Relaxed structures from a DFT study of these cases:
- the sublimation In2(C2H7N2)2(Me)4(s) → In2(C2H7N2)2(Me)4(g) (C2H7N2 has SMILES CN(C)[NH-]); molecular crystal, hypothetical packing copied from the Ga analogue
- the sublimation 1/2 In2(C2H7N2)2(Me)4(s) → InC4H13N2(g) (C2H7N2 has SMILES CN(C)[NH-]); molecular crystal, hypothetical packing copied from the Ga analogue
- gaseous In2(C2H7N2)2(Me)4 in the saturated vapor over solid In2(C2H7N2)2(Me)4 (C2H7N2 has SMILES CN(C)[NH-]); molecular crystal, hypothetical packing copied from the Ga analogue
- gaseous InC4H13N2 in the saturated vapor over solid In2(C2H7N2)2(Me)4 (C2H7N2 has SMILES CN(C)[NH-]); molecular crystal, hypothetical packing copied from the Ga analogue
- gaseous In2(C2H7N2)2(Me)4 (C2H7N2 has SMILES CN(C)[NH-]); hypothetical packing copied from the Ga analogue
- gaseous InC4H13N2, the monomer of In2(C2H7N2)2(Me)4 (C2H7N2 has SMILES CN(C)[NH-]); hypothetical packing copied from the Ga analogue

They can include metastable forms, forms that only their symmetry keeps from distorting, and reference structures, such as a clean host or a free molecule. Many lattices were held, and may come from another functional.

A free molecule (4 C, 13 H, 1 In and 2 N atoms), relaxed in rev-vdW-DF2:
20
pbc="F F F"
H 0.723 -1.207 -1.709
H -1.603 -1.727 -1.786
H -0.876 -2.14 -0.194
H -2.416 -1.234 -0.262
H -1.67 0.698 -2.444
H -2.381 1.138 -0.841
H -0.835 1.87 -1.382
H 0.538 2.791 1.145
H 1.83 2.702 -0.09
H 2.23 2.532 1.651
H 1.716 -2.39 1.504
H 0.152 -1.864 2.192
H 1.68 -1.323 2.941
N 0.642 -0.234 -1.384
N -0.696 -0.119 -0.741
In 1.173 0.174 0.676
C -1.438 -1.373 -0.746
C -1.444 0.958 -1.391
C 1.487 2.307 0.875
C 1.188 -1.558 1.988
